Computed values

Within HISS, the Tl_Al defect (site 2 of 4) in ScHf3Al8 (No. 8) (1/24 substitution) is found to have a density of states within about 0.4 eV of the Fermi energy of 0.266 states/eV per atom. Within PBEsol, Pu3Al (No. 99) is found to have a density of states within about 0.4 eV of the Fermi energy of 2.464 states/eV per atom and a highest spin magnetic moment among all atomic sites of 3.556 μ_B. Within HISS, Sb substituting for Si (site 3 of 3) in Nb2Si3C5 (P3m1) (16.7% Sb) is found to have a density of states within about 0.4 eV of the Fermi energy of 0.200 states/eV per atom. Within r2SCAN, the Zn_Ga defect (site 1 of 2) in MnRu4FeGa2 (No. 123) (1/8 substitution) is found to have a density of states within about 0.4 eV of the Fermi energy of 0.617 states/eV per atom, a total spin moment ms of the cell of 20.82 μ_B and a highest spin magnetic moment among all atomic sites of 3.058 μ_B.